Computed values

formula & system & method & remark & result \\
\hline
Cu on Ga's site with added H near the interface of amorphous SiO2 on amorphous InGaZnO4 & 2.8 Å into the amorphous InGaZnO4 from interface 1 & DFT-HSE06 & one site in one model; includes a wider rearrangement of the stack; not checked against measurements & binding energy (positive if bound) relative to a free H atom (charge -1 before and after) 2.78 eV; binding energy (positive if bound) relative to a free H atom (Fermi level at mid-gap of amorphous InGaZnO4) 4.39 eV; binding energy (positive if bound) relative to a free H atom (Fermi level at the CBM of amorphous InGaZnO4) 3.08 eV \\
As on Ga's site with added H near the interface of Al2O3 on cation-terminated In0.5Ga0.5As(001) & 3.1 Å into the In0.5Ga0.5As from interface 1, its upper cation-terminated (001) face against Al2O3 & DFT-HSE06 & one site in one model; the defect moves or rebonds away from this site; the passivant doesn't stay bonded at the defect; not checked against measurements & binding energy (positive if bound) relative to a free H atom (Fermi level at the CBM of In0.5Ga0.5As) 1.98 eV \\
V_O–H pair near the monoclinic HfO2(001)/amorphous SiO2 heterointerface & within monoclinic HfO2, 0.5 Å away from interface no. 2 & DFT-HSE06 & one site in one model; includes a wider rearrangement of the stack; not checked against measurements & binding energy (positive if bound) relative to a free H atom (charge +1 before and after) 3.42 eV; binding energy (positive if bound) relative to a free H atom (Fermi level at mid-gap of monoclinic HfO2) 3.06 eV \\
Ga dangling bond with three N back-bonds plus an added H atom near the interface between Si3N4 and the polar faces of GaN & Ga-face GaN(0001)/Si3N4, interface no. 1, 0.6 Å on the GaN side & HISS & one site in one model; a lower structure may be missing; the passivant doesn't stay bonded at the defect; a form with H as a separate proton is probably lower; the defect moves or rebonds away from this site; not checked against measurements & binding energy (positive if bound) relative to a free H atom (charge -1 before and after) 1.19 eV \\
C dangling bond with three Si neighbors and an added H atom near the polar 4H-SiC/SiO2 interface in model 4 & 0.9 Å into the 4H-SiC from its (000-1) carbon-face interface with SiO2 (interface 2) & DFT-r2SCAN & one site in one model; a lower structure may be missing; the same calculation in HSE06 missed its lab check & binding energy (positive if bound) relative to a free H atom (charge 0 before and after) 4.32 eV; binding energy (positive if bound) relative to a free H atom (Fermi level at the VBM of 4H-SiC) 4.32 eV; binding energy (positive if bound) relative to a free H atom (Fermi level at mid-gap of 4H-SiC) 4.32 eV; binding energy (positive if bound) relative to a free H atom (Fermi level at the CBM of 4H-SiC) 3.04 eV \\
Sn_In with added H near the a-HfO2/a-In3GaZn2O8 interface & at a depth of 1.5 Å in amorphous In3GaZn2O8 from interface 1 & DFT-HSE06 & one site in one model; its depth differs with its charge; not checked against measurements & binding energy (positive if bound) relative to a free H atom (charge +1 before and after) 2.40 eV \\